We ran a mean-field microkinetic model on optB88-vdW//rev-vdW-DF2 (worse than guessing on published processes) on thermal ALD of Mo on Mo(321) from MoO2(acac)2, then O3, then H2 (doses: 10 Pa for 2 s then 100 Pa for 10 s then 100 Pa for 10 s, with 5 s purges, acac: acetylacetonate) (remark: this model missed its lab check; every site acts as a step edge in the model; the precursor already loosens a ligand as it lands; the model has no sink for the precursor's carbon, so any that stays limits growth; saturation is unsure, as dense layers rebuild the surface; no growth of Mo, with solid MoO2 favoured; that may be false, as this functional puts deposition too far uphill) and found that its net growth per cycle of molybdenum at a deposition temperature of 100 °C is 0.00 atoms/nm², its net growth per cycle of molybdenum at a deposition temperature of 200 °C is 0.00 atoms/nm², its net growth per cycle of molybdenum at a deposition temperature of 300 °C is 0.00 atoms/nm² and its net growth per cycle of molybdenum at a deposition temperature of 400 °C is 0.00 atoms/nm².
We ran a mean-field microkinetic model on r2SCAN+rVV10//rev-vdW-DF2 (worse than guessing on published processes) on thermal ALD of MoSi2 on Si-terminated hexagonal MoSi2(10-11) from Mo((CH3)3CN)2(N(CH3)2)2, then SiH4 (doses: 10 Pa for 2 s then 100 Pa for 10 s, with 5 s purges) (remark: this model missed its lab check; growth from the precursor alone may be false; the model has no sink for the precursor's carbon, so any that stays limits growth; saturation is unsure, as dense layers rebuild the surface; no growth of MoSi2, with solid Si3N4 favoured; that may be false, as this functional puts deposition too far uphill; a gap in growth may be false, as a full layer can jam in the model) and found that its net growth per cycle of molybdenum at a deposition temperature of 200 °C is 0.0059 atoms/nm², its net growth per cycle of silicon at a deposition temperature of 200 °C is 0.012 atoms/nm², its net growth per cycle of molybdenum at a deposition temperature of 300 °C is 0.00 atoms/nm² and its net growth per cycle of silicon at a deposition temperature of 300 °C is 0.00 atoms/nm².